First-principles data

At the r2SCAN meta-GGA level, a neutral Co-on-Ta antisite in ScTaFeCo in P4mm (32-atom cell) shows a density of states within about 0.4 eV of the Fermi level of 0.587 states/eV per atom, a spin polarisation near the Fermi level of 15.40 %, a net spin moment of the cell of 12.96 μB and a largest spin moment on one atom of 2.141 μB. At the GGA-PBE level, TaNbRu2 in P4/mmm (under -0.8% of biaxial strain in the (001) plane) shows a density of states within about 0.4 eV of the Fermi level of 0.838 states/eV per atom. At the GGA-PBE level, the Ru_Os defect in B₂LuOs₃ in No. 191 (1 in every 18 substituted) shows a density of states within about 0.4 eV of the Fermi level of 0.577 states/eV per atom. At the rVV10 level, a neutral O interstitial in WMoTe4 in P21/m (24-atom cell) shows a density of states within about 0.4 eV of the Fermi level of 0.414 states/eV per atom. According to DFT-LDA, the Ti_Re defect in AlRe₂ in No. 139 (1 in every 18 substituted) has a density of states within about 0.4 eV of the Fermi level of 0.443 states/eV per atom. At the vdW-DF-cx level, Si₂TiW in No. 187 shows a density of states within about 0.4 eV of the Fermi level of 0.504 states/eV per atom. According to GGA-PBE, EuPd2 in Fd-3m (remark: doubtful) has a density of states within about 0.4 eV of the Fermi level of 1.387 states/eV per atom and a spin polarisation near the Fermi level of 68.66 %. According to GGA-PBEsol, C₄GeSi₃Sn₂ in No. 156 has a density of states within about 0.4 eV of the Fermi level of 0.106 states/eV per atom. At the GGA-PBEsol level, a neutral Si vacancy (next to 5 Si, 2 Ta and 3 W) in TaWSi4 in C2/m (36-atom cell) shows a density of states within about 0.4 eV of the Fermi level of 0.322 states/eV per atom. At the optB88-vdW level, the Te_Se[0] defect (next to 6 Sb) in SbScSe₂Te in No. 160 (30-atom host supercell) shows a density of states within about 0.4 eV of the Fermi level of 0.206 states/eV per atom. At the GGA-PBE level, the W_Nb defect in C₄NbTa₃ in No. 221 (1 in every 4 substituted) shows a density of states within about 0.4 eV of the Fermi level of 0.331 states/eV per atom. At the r2SCAN meta-GGA level, Pt₄STe₇ in No. 143 shows a density of states within about 0.4 eV of the Fermi level of 0.358 states/eV per atom. At the GGA-PBE level, the Va_Ge[0] defect (site 3 of 3) in CGeSi₂ in No. 156 (36-atom host supercell) shows a density of states within about 0.4 eV of the Fermi level of 0.172 states/eV per atom. At the SCAN level, R8 germanium in No. 148 shows a density of states within about 0.4 eV of the Fermi level of 0.138 states/eV per atom. According to r2SCAN meta-GGA, a neutral C vacancy (site 3 of 3) in Si6C5Ge in Pmm2 (48-atom cell) has a density of states within about 0.4 eV of the Fermi level of 0.061 states/eV per atom. According to vdW-DF-cx, the Ge_Sb defect in rhombohedral antimony in No. 166 (Ge doping level: 12.5%) (remark: doubtful) has a density of states within about 0.4 eV of the Fermi level of 0.331 states/eV per atom. According to GGA-PBE, Co₂Ni₃PtSi₆ in No. 6 has a density of states within about 0.4 eV of the Fermi level of 0.283 states/eV per atom. According to r2SCAN meta-GGA, A15 CoV₃ has a density of states within about 0.4 eV of the Fermi level of 0.848 states/eV per atom. At the GGA-PBE level, Al substituting for Ge in Pt2GeSi in Pmn21 (1 in 8) shows a density of states within about 0.4 eV of the Fermi level of 0.250 states/eV per atom. At the GGA-PBE level, the Va_Te[0] defect (site 3 of 4) in STeW in No. 156 (36-atom host supercell) (remark: doubtful) shows a density of states within about 0.4 eV of the Fermi level of 0.102 states/eV per atom. At the GGA-PBE level, hafnium nitride (HfN) in No. 139 (biaxially strained by -1% in the (001) plane) shows a density of states within about 0.4 eV of the Fermi level of 0.280 states/eV per atom. When Fe2Zr (Fd-3m) is measured, the ordered moment is 1.56 μB (MgCu2 type, for Fe). At the r2SCAN meta-GGA level, C15 Fe₂Zr shows a density of states within about 0.4 eV of the Fermi level of 0.556 states/eV per atom, a spin polarisation near the Fermi level of -5.90 % and a largest spin moment on one atom of 2.237 μB. According to LAK, cubic perovskite NbO₃Sr in No. 221 has a density of states within about 0.4 eV of the Fermi level of 0.243 states/eV per atom. According to AM05, SrHfNi2Bi2 in R3m has a density of states within about 0.4 eV of the Fermi level of 0.234 states/eV per atom.